Task: estimate the DFT (PBEsol) result for the (11-20) surface of Cd2SSe in R3m (8.4 Å film).
Answer: surface formation energy 0.36 J/m^2

Q: What does SevenNet-0+D3(BJ) (machine-learned potential) give for the (100) surface of Sr2ZrTiO6 in I4/m (11.2 Å film)?
A: The surface formation energy is 1.28 J/m^2.

Task: estimate the PET-OMat-S (machine-learned potential) result for the (100) surface of ZrCuSiAs in P4/nmm (9.1 Å film).
Answer: surface formation energy 1.57 J/m^2

Q: What does SevenNet-0 (machine-learned potential) give for the high-pressure rhombohedral KO₃Cl(112̄0) surface (t_film = 11.4 Å)?
A: The surface formation energy is 0.12 J/m^2.

Task: estimate the PET-OMat-S (machine-learned potential) result for the trigonal CuSi₂P₃(112̄0) surface in P3m1, No. 156 (t_film = 3.8 Å).
Answer: surface formation energy 0.44 J/m^2

Task: estimate the DFT (PBE) result for the orthorhombic IrRu₃(100) surface in Imm2, No. 44 (t_film = 5.4 Å) (remark: doubtful: it includes the strain energy of another functional's geometry).
Answer: surface formation energy 3.42 J/m^2

Q: What does DFT (PBEsol) give for the zinc blende mercury selenide(110) surface in F4̄3m, No. 216 (t_film = 6.6 Å) (remark: doubtful: it includes the strain energy of another functional's geometry)?
A: The surface formation energy is 0.22 J/m^2.

Task: estimate the RPBE result for the L10 NiPd(110) surface (t_film = 5.6 Å).
Answer: surface formation energy 1.47 J/m^2